Computed values

Task: estimate the DFT-r2SCAN result for the P(Sb) defect (next to 2 Y and 4 Zr) in tetragonal Y₂ZrSb₃ (I4/mmm, tetragonal) (sublattice concentration 1/15).
Answer: unit cell dimension a 4.290 Å, unit cell dimension c 18.07 Å, average distance from the dopant site to its 6 nearest neighbors 2.698 Å and relative change in mean atomic volume -0.993 %

Task: estimate the r²SCAN+rVV10 result for the Mo(Hg) defect in cinnabar (mercury sulfide) (P3₂21, trigonal) (sublattice concentration 1/12) (remark: doubtful: the moment doesn't fit the electron count, so bands are partly filled on this k-mesh).
Answer: calculated largest energy gap near the Fermi level 0.545 eV and calculated E_LUMO − E_HOMO 0.000 eV
When undoped HgS (α (cinnabar, hexagonal), P3121) is measured, the band gap is 2.0 eV.